Task: estimate the r²SCAN result for orthorhombic Ba₃Ti₂O₇ (Imm2, no. 44) ((010)-plane biaxial strain: -1%) (remark: doubtful).
Answer: hole eff. mass (directional harmonic avg.) 1.466 m_0

Task: estimate the vdW-DF-cx result for Sr2MgH6 (P-3m1) (remark: doubtful).
Answer: hole eff. mass (directional harmonic avg.) 0.836 m_0